hydroxylated monoclinic ZrO2(-111), with 4.5 bridging OH per nm², C atom (in C7H11NZr; bonded to 3 H and N; one of 2 alike) of the adsorbed product of the step O-H* + O-Zr(C5H5)(NMe2)2* → (O)2Zr(C5H5)(NMe2)* + HNMe2 (earlier: ZrCp(NMe2)3 binds at O-H and loses NMe2 as HNMe2), coverage 0.75 per nm² | r2SCAN on r2SCAN+rVV10 geometries (remark: the product may have lower forms) | net Bader charge of the carbon atom in the ground state: 0.31 e | Bader charge on C in the core-hole state, including the charge of the hole: -0.79 e | adsorbate's uptake of Bader electrons in response to core ionisation (overstates the charge transfer): 0.17 | full span of initial-state C 1s XPS shifts within the set of like atoms (highest − lowest): 0.31 eV
clean α-Al2O3(0001) slab, C atom (bonded to 3 H and B; C-B 1.62 Å) of intact adsorbed BMe3, adsorbed at a surface density of 0.73 × 10¹⁴ per cm² | r2SCAN on r2SCAN+rVV10 geometries | net Bader charge of the carbon atom in the ground state: -0.57 e | Bader charge on C in the core-hole state, including the charge of the hole: -1.35 e | adsorbate's uptake of Bader electrons in response to core ionisation (overstates the charge transfer): 0.11
(101)-oriented α-cristobalite SiO2 with a single-silanol surface concentration of 4.9 × 10¹⁴ cm⁻², C atom (in C2H7NOSb; bonded to 3 H and N; C-N 1.47 Å) of the adsorbed product of the step O-Sb(NMe2)2* + H2O → O-Sb(NMe2)(OH)* + HNMe2 (earlier: Sb(NMe2)3 binds at O-H and loses NMe2 as HNMe2), adsorbed at a surface density of 0.61 × 10¹⁴ per cm² | r2SCAN on r2SCAN+rVV10 geometries (remark: the product may have lower forms; less sure, as electrons probably drifted into a level that the hole pulls down) | Bader charge on C in the core-hole state, including the charge of the hole: -0.79 e | adsorbate's uptake of Bader electrons in response to core ionisation (overstates the charge transfer): 0.10
bare RuAl(110) surface, C atom (bonded to H, 2 C and Co; one of 4 alike) of intact adsorbed CoCp2, adsorbed at a surface density of 1.00 × 10¹⁴ per cm² | r2SCAN on r2SCAN+rVV10 geometries (remark: partly dissociated, with a bond stretched by over 18%; may be in another magnetic state; at best metastable, as a reacted form is lower) | net Bader charge of the carbon atom in the ground state: -0.17 e | Bader charge on C in the core-hole state, including the charge of the hole: -1.22 e | adsorbate's uptake of Bader electrons in response to core ionisation (overstates the charge transfer): 0.90 | full span of initial-state C 1s XPS shifts within the set of like atoms (highest − lowest): 0.36 eV
clean Ir(111) surface, C atom (bonded to H, 2 C and Ru; C-C 1.50 Å, C-Ru 2.16 Å) of intact adsorbed RuCp2, adsorbed at a surface density of 0.98 × 10¹⁴ per cm² | r2SCAN on r2SCAN+rVV10 geometries (remark: partly dissociated, with a bond stretched by over 18%; at best metastable, as a reacted form is lower) | net Bader charge of the carbon atom in the ground state: -0.11 e | Bader charge on C in the core-hole state, including the charge of the hole: -1.03 e | adsorbate's uptake of Bader electrons in response to core ionisation (overstates the charge transfer): 0.90
pristine anatase TiO2(101), C atom (bonded to 3 F and C) of intact adsorbed CF3COOH, adsorbed at a surface density of 0.86 × 10¹⁴ per cm² | r2SCAN on r2SCAN+rVV10 geometries | net Bader charge of the carbon atom in the ground state: 1.92 e | Bader charge on C in the core-hole state, including the charge of the hole: 0.95 e | adsorbate's uptake of Bader electrons in response to core ionisation (overstates the charge transfer): 0.12
clean Cu(111) surface, C atom (bonded to 2 H, C and P) of intact adsorbed BuPO3H2, adsorbed at a surface density of 0.67 × 10¹⁴ per cm² | r2SCAN on r2SCAN+rVV10 geometries | net Bader charge of the carbon atom in the ground state: -0.66 e | Bader charge on C in the core-hole state, including the charge of the hole: -1.41 e | adsorbate's uptake of Bader electrons in response to core ionisation (overstates the charge transfer): 0.30
clean Ti(0001) surface, C atom (in C5H14NSi; bonded to 3 H and Si; one of 3 alike) of reacted SiMe3(NMe2) (split into C5H14NSi (on Ti) and H (on Ti)), adsorbed at a surface density of 0.84 × 10¹⁴ per cm² | r2SCAN on r2SCAN+rVV10 geometries (remark: other products may be lower; the hole is probably overscreened in this small cell; a charge-transfer final state, so the main line may lie higher) | Bader charge on C in the core-hole state, including the charge of the hole: -1.39 e | adsorbate's uptake of Bader electrons in response to core ionisation (overstates the charge transfer): 0.55
Pt(111) slab with a p(2×2) array of O adatoms in threefold fcc positions (¼ monolayer), C atom (in C8H10O2Ru; bonded to 3 C and Ru; one of 2 alike) of the adsorbed product of the step Ru(dmbd)(CO)3 → Ru(dmbd)(CO)2* + CO* (dmbd = 2,3-dimethylbutadiene), adsorbed at a surface density of 0.94 × 10¹⁴ per cm² | r2SCAN on r2SCAN+rVV10 geometries (remark: the program warned about the relaxation's electronic state; the product may have lower forms) | net Bader charge of the carbon atom in the ground state: -0.12 e | Bader charge on C in the core-hole state, including the charge of the hole: -1.19 e | adsorbate's uptake of Bader electrons in response to core ionisation (overstates the charge transfer): 0.82 | full span of initial-state C 1s XPS shifts within the set of like atoms (highest − lowest): 0.11 eV
monoclinic HfO2(-111) hydroxylated to 2.3 bridged and 2.3 terminal OH groups/nm², C atom (in C8H20N2OTa; bonded to 3 H and C; C-C 1.52 Å; one of 2 alike) of the adsorbed product of the step O-Ta(NtBu)(NEt2)2* + H2O → O-Ta(NtBu)(NEt2)(OH)* + HNEt2 (earlier: Ta(NtBu)(NEt2)3 binds at O-H and loses NEt2 as HNEt2), adsorbed at a surface density of 0.76 × 10¹⁴ per cm² | r2SCAN on r2SCAN+rVV10 geometries (remark: the product may have lower forms) | net Bader charge of the carbon atom in the ground state: 0.01 e | Bader charge on C in the core-hole state, including the charge of the hole: -1.09 e | adsorbate's uptake of Bader electrons in response to core ionisation (overstates the charge transfer): 0.13 | full span of initial-state C 1s XPS shifts within the set of like atoms (highest − lowest): 0.20 eV
clean Ru(0001) surface, C atom (bonded to 3 H and C; one of 9 alike) of intact adsorbed Ta(NtBu)(NEt2)3, adsorbed at a surface density of 0.63 × 10¹⁴ per cm² | r2SCAN on r2SCAN+rVV10 geometries (remark: a charge-transfer final state, so the main line may lie higher) | Bader charge on C in the core-hole state, including the charge of the hole: -1.09 e | adsorbate's uptake of Bader electrons in response to core ionisation (overstates the charge transfer): 0.65
diamond(111), with one H on each top C atom, C atom (in C6H18HfN3; bonded to 3 H and N; one of 6 alike) of the adsorbed product of the step C-H* + Hf(NMe2)4 → C-Hf(NMe2)3* + HNMe2, coverage 1.14 per nm² | r2SCAN on r2SCAN+rVV10 geometries (remark: the product may have lower forms) | net Bader charge of the carbon atom in the ground state: 0.38 e | Bader charge on C in the core-hole state, including the charge of the hole: -0.76 e | adsorbate's uptake of Bader electrons in response to core ionisation (overstates the charge transfer): 0.16 | full span of initial-state C 1s XPS shifts within the set of like atoms (highest − lowest): 0.10 eV